DFT results

- NbW3CoNi3Ge4 (space group Pm): GGA-PBEsol calculated E_gap 0.0 eV
- Y2Rh3GaGe4 (space group P-4m2): GGA-PBEsol D(E) averaged from about 0.4 eV below to about 0.4 eV above EF 0.484 states/eV per atom